First-principles data

Calculations on SnNaSb in P4/nmm, No. 129 with revTPSS yield a formation energy of -0.16 eV per atom.
With PET-OMAD-S+D3(BJ) (machine-learned potential), we obtain for Sb3InS3Se3 in R3m, No. 160 (remark: without LO-TO splitting) a highest zone-center phonon of 275 cm⁻¹.
Calculations on TiWTaN3 in P-6, No. 174 with GGA-PBEsol yield a volume of 10.6 Å³ per atom.
With r²SCAN, we obtain for V2FeP2O10 in P2_1/c, No. 14 a largest spin moment on one atom of 3.640 μB.